HSE06 run on LiNbRhIn (#216) finished: cell length a = 6.284 angstrom, mass density = 8.500 g/cc, average nearest-neighbour interatomic distance = 2.721 angstrom, mean bond length at the Li site for 8-fold coordination = 2.721 angstrom
r²SCAN+rVV10 run on Zr6FeSn2 (#189) finished: density of states N(E) averaged over approximately EF ± 0.4 eV = 0.958 states/eV per atom
PBEsol run on ThCr2Si2-type HoFe2Si2 (I4/mmm) (remark: doubtful) finished: c = 9.431 angstrom [measured: a = 3.901, c = 9.921 Å (ThCr2Si2 type)]
r²SCAN+D3(BJ)-ATM run on BaSr2Pd2 (Cmc21) finished: density of states N(E) averaged over approximately EF ± 0.2 eV = 0.443 states/eV per atom
HSE06 run on K3YCl6 (R-3), Se substituting for Cl, 1 in 24 finished: cell length a = 7.878 angstrom, c = 18.90 angstrom, mean dopant–nearest-neighbour distance = 2.834 angstrom, relative variation of the volume per atom = 1.047 %
PBEsol run on ZrTiPdIn (P4mm) finished: atomic volume = 18.1 A^3/atom
PBEsol run on Ta6Al7 (R-3m), (10-11) surface, 8.7 Å film finished: density of states N(E) averaged over approximately EF ± 0.2 eV = 0.630 states/eV per atom
r2SCAN run on KGeH3 (P21/m) finished: atomic volume = 16.8 A^3/atom
PBEsol run on FeRh6Pt (P4/mmm) finished: cell length a = 5.346 angstrom, c = 3.772 angstrom
PBEsol run on Zr3IrRhAuZn3 (#143) finished: density of states N(E) averaged over approximately EF ± 0.4 eV = 0.600 states/eV per atom
PET-OMat-S (machine-learned potential) run on BiAsS3 (Pnma) finished: atomic volume = 25.3 A^3/atom
LDA run on ScTiNi (#189) finished: calculated VBM–CBM gap = 0.00 eV
r2SCAN run on Pb3SnSe3Te (#99), (110) slab, film 12.6 angstroms in thickness finished: CBM depth below vacuum = 3.38 eV
WC run on MgScRh4 (#216), H(i) (q = 0) center, 24-atom supercell finished: density of states N(E) averaged over approximately EF ± 0.4 eV = 0.757 states/eV per atom
r2SCAN run on CaAuP (#194), Sb(P) center, 1 out of 8 finished: energy of substitution = 0.57 eV
LDA run on CsVS3, (100) slab, thickness: approx. 10 Å, indexing: ordered cell (remark: doubtful) finished: CBM depth below vacuum = 4.40 eV
PBEsol run on Cu2CdIn2Se5 (#8) (remark: without LO-TO splitting) finished: maximum zone-center phonon frequency (no LO-TO splitting) = 222 cm-1
PBEsol run on ordered AlAs0.375Sb0.625 (#6), As(Sb) (q = 0) center (site 1 of 4), 64-atom supercell, referenced to the pure elements finished: E_f = -0.61 eV
PBEsol run on ZrNiAuAl (#164), (10-10) slab, film 14.7 angstroms in thickness finished: E_vac − EF = 3.93 eV
sX-LDA run on CuSnBiTe3 (#11) finished: calculated VBM–CBM gap = 0.00 eV
r²SCAN-L run on ordered Hf0.6Zr0.4N (#8), V(Hf) (q = 0) center (site 2 of 3), 30-atom supercell finished: density of states N(E) averaged over approximately EF ± 0.4 eV = 0.305 states/eV per atom
PBEsol run on VTaO4 (I41md) finished: density of states N(E) averaged over approximately EF ± 0.4 eV = 0.355 states/eV per atom, spin polarisation near the Fermi level = 94.03 %, largest atomic spin magnetic moment = 1.496 μB
HSE06 run on Nb8Au (#139), (100) slab, film 19.3 angstroms in thickness finished: calculated VBM–CBM gap = 0.00 eV
r²SCAN+rVV10 run on HfV8W3 (#156), Vac(W) (q = 0) center (next to 3 Hf, 12 V and 1 W), 36-atom supercell finished: density of states N(E) averaged over approximately EF ± 0.4 eV = 0.904 states/eV per atom